Calculated properties

* clean Ge(001)-2×1, reaction SiH2Cl2(g) → SiHCl2* + H* (dissociative adsorption; SiHCl2 goes to the Ge atom and H to the Ga atom) at the two atoms of one dimer (bare Ge and bare Ga), 2.56 nm² cell: RPBE//r2SCAN+rVV10 (remark: r2SCAN+rVV10 missed its lab check on barriers; a lower path may exist) E_a from the adsorbed state 0.52 eV, E_TS − E(separated reactants) 0.85 eV, E_a,rev 1.16 eV, E_a,overall (largest energy increase from any state to a later one) 0.85 eV
* CH₃ adsorbed on the (211) surface of rhodium precovered with 1.7 hfac per nm², 1.78 nm² cell, hfac: hexafluoroacetylacetonate: optB88-vdW//rev-vdW-DF2 (remark: the same calculation in rev-vdW-DF2 missed its lab check on clean surfaces; the layer has a lower arrangement that the search missed; the search may have missed a lower arrangement of the layer; the clean surface's cell may differ in width) adsorption energy relative to that on the clean surface (positive = destabilized) -0.08 eV